DFT results

As$_{2}$CaPd$_{2}$ (space group I4/mmm) by r2SCAN -> total magnetic moment per atom 0.00 μ_B/atom
IrPaSn (space group F$\bar{4}$3m), neutral Ir vacancy (V$_\text{Ir}$), Ir-rich by r2SCAN -> formation energy E$_{f}$ 2.51 eV